Simulation summary

TlReOCl5 (Cc) | r²SCAN+rVV10 | enthalpy of formation -1.12 eV atom⁻¹